DFT results

CuNbO3 (space group C2/m) by r2SCAN+rVV10, averaged at 300 K => direction-averaged hole mass 15.00 m0
Mg3Li15N7 (space group P3m1) by derived from HSE06, and from the study of doping limits (r2SCAN, against HSE06's band edges) => doping-limit window width 0.56 eV
Ti24Au9N16 (001) (space group Cm) by r2SCAN meta-GGA (remark: on the first side of (001), next to Au) => dissociation barrier of adsorbed H2O (r2SCAN) 1.71 eV, energy barrier for dissociating gaseous H2O on the surface (r²SCAN) 1.43 eV, r²SCAN co-adsorption energy of adjacent H2O fragments 1.03 eV, E_TS for H2O dissociation in r2SCAN 1.43 eV
Ag8Mn7ThF48 (space group P-1) by r2SCAN+U => formation energy per atom -2.2 eV/atom
Pt17PdS36 (space group P2/m) by HSE06+D3 => formation energy per atom -0.4 eV/atom
NbOCl2 (space group C2) by r2SCAN+D4 => magnetic moment 0.0 μB/atom
Ir2TbP (10-1) (space group P21/c) by r2SCAN meta-GGA => WF 4.2 eV
CuBa2KB12Se2 (space group C2221) by r2SCAN meta-GGA => average volume per atom 14 Å³/atom